| Formula | Symmetry | Theory | Result | experimental value |
|---|---|---|---|---|
| yttrium iron oxide YFeO₂ | R3̄m | r²SCAN | mass per unit volume 4.70 g cm⁻³; E_coh 6.16 eV/atom | - |
| hafnium tantalum carbide HfTa₄C₅ | R3̄m | r²SCAN | mass per unit volume 14.08 g cm⁻³; energy relative to competing phases 22 meV per atom; E_coh 8.39 eV/atom; electronic DOS g(EF) 0.13 per eV per atom | - |
| lithium manganese fluoride LiMn₂F₆ | P4₂/mnm | r²SCAN | mass per unit volume 3.75 g cm⁻³; energy relative to competing phases 3 meV per atom; E_coh 4.43 eV/atom; electronic DOS g(EF) 0.19 per eV per atom | - |
| PmNiO3 | Pnma | r2SCAN+U | mass per unit volume 7.56 g cm⁻³; energy relative to competing phases -36 meV per atom | - |
| LiSc₃Al₂ intermetallic | P3̄m1 | PBE | mass per unit volume 2.73 g cm⁻³; energy relative to competing phases 11 meV per atom; E_coh 3.79 eV/atom; electronic DOS g(EF) 0.85 per eV per atom | - |
| TlIF₆ | R3̄m | r²SCAN | mass per unit volume 5.23 g cm⁻³; energy relative to competing phases 61 meV per atom; E_coh 2.79 eV/atom | - |
| HfSn2O6 | P2 | r²SCAN | mass per unit volume 7.80 g cm⁻³; E_coh 5.76 eV/atom | - |
| alpha-MnSe | Fm3̄m | r2SCAN+rVV10 | mass per unit volume 5.66 g cm⁻³; energy relative to competing phases 27 meV per atom; E_coh 3.98 eV/atom | density = 5.45 g/cm³ (cubic, 298 K), cohesive energy = 680 kJ/mol (heats of formation) |
| Ca₃Nd₂Zn₇ intermetallic | Pbcm | r²SCAN | mass per unit volume 5.13 g cm⁻³; electronic DOS g(EF) 0.501 per eV per atom | - |
| PbFCl-type EuBrF | P4/nmm | r2SCAN+rVV10 | mass per unit volume 6.62 g cm⁻³; energy relative to competing phases -68 meV per atom; E_coh 4.91 eV/atom | - |
| sodium iron oxide Na₅Fe₃O₈ | P4₃2₁2 | r2SCAN+U | mass per unit volume 3.93 g cm⁻³ | - |
| manganese oxide Mn₃O₄ | Cmcm | r2SCAN+U | mass per unit volume 5.40 g cm⁻³; energy relative to competing phases 83 meV per atom; electronic DOS g(EF) 0.05 per eV per atom | Mn3O4 (hausmannite, I41/amd): density = 4.7 g/cm³ (printed as specific gravity) |
| cesium calcium titanium selenide Cs₂CaTiSe₄ | Fddd | PBE | mass per unit volume 3.37 g cm⁻³; E_coh 3.79 eV/atom | - |
| La3Sn7 | Cmmm | PBE | mass per unit volume 7.19 g cm⁻³; energy relative to competing phases 0 meV per atom; E_coh 4.13 eV/atom; electronic DOS g(EF) 0.54 per eV per atom | - |
| cadmium nickel fluoride CdNiF₄ | P4̄2₁m | r2SCAN+U | mass per unit volume 5.23 g cm⁻³ | - |
| NaCd2ScTe4 | P-3m1 | r²SCAN | mass per unit volume 5.18 g cm⁻³; energy relative to competing phases 43 meV per atom; E_coh 2.99 eV/atom | - |
| Tl5InTe3 | P31m | r2SCAN+rVV10 | mass per unit volume 8.25 g cm⁻³; E_coh 2.74 eV/atom | - |
| calcium manganese zinc antimonide CaMnZnSb₂ | P3̄m1 | r²SCAN | mass per unit volume 5.17 g cm⁻³; energy relative to competing phases 2 meV per atom; E_coh 2.98 eV/atom; electronic DOS g(EF) 0.01 per eV per atom | - |
| silver barium strontium selenide Ag₂Ba₇Sr₂Se₈ | R3̄m | PBE | mass per unit volume 4.96 g cm⁻³; energy relative to competing phases 25 meV per atom; E_coh 4.01 eV/atom; electronic DOS g(EF) 0.17 per eV per atom | - |
| Au₂Er₇Po₂ | Imm2 | r²SCAN | mass per unit volume 10.71 g cm⁻³; energy relative to competing phases 11 meV per atom; electronic DOS g(EF) 0.66 per eV per atom | - |
| magnesium nickel fluoride MgNiF₆ | R3̄ | r²SCAN | mass per unit volume 3.73 g cm⁻³; energy relative to competing phases -83 meV per atom; E_coh 3.96 eV/atom | - |
| Pb6MgGe7O21 | R-3 | r2SCAN+rVV10 | mass per unit volume 7.03 g cm⁻³; energy relative to competing phases -5 meV per atom; E_coh 4.89 eV/atom | - |
| thallium copper fluoride Tl₄Cu₃F₁₂ | P1̄ | PBE | mass per unit volume 6.32 g cm⁻³; energy relative to competing phases 9 meV per atom; E_coh 3.36 eV/atom | - |
| cesium cobalt oxide Cs₂CoO₃ | Cmcm | r2SCAN+U | mass per unit volume 5.43 g cm⁻³ | - |